| compound | symmetry | functional | smallest direct bandgap in single-shot GW (G₀W₀) with spin–orbit effects [eV] | calculated offset of the smallest direct gap above the band gap in G0W0 with SOC [eV] |
|---|---|---|---|---|
| Sr2SbBr | R-3m | G0W0 from r²SCAN (with r²SCAN's spin-orbit coupling added) | 1.85 | 0.00 |
| NaCaSbF6 | P3, #143 | G0W0 from r²SCAN (with r²SCAN's spin-orbit coupling added) | 8.04 | 0.44 |